Computed values

compound	case	method	remark	indium-115 quadrupolar coupling C_Q [MHz]	EFG asymmetry parameter η
amorphous In-Ga-Zn-O (In:Ga:Zn = 3:1:1)	In atom (bonded to 6 O; 3.50 Å from the defect) at an O vacancy with one H 2.2 Å away (charge -1; as H on metal; the missing O was bonded to 4 In; the metals nearest to the vacant site are In at 1.8 Å, In at 2.0 Å, In at 2.4 Å, In at 2.6 Å and In at 3.7 Å)	r²SCAN	such values missed their lab check, which had only other elements; a learned potential made the glass; it may ionize in a larger cell; metals trap two of the electrons, and in HSE06 such forms are almost never as stable as charge +1	305	0.67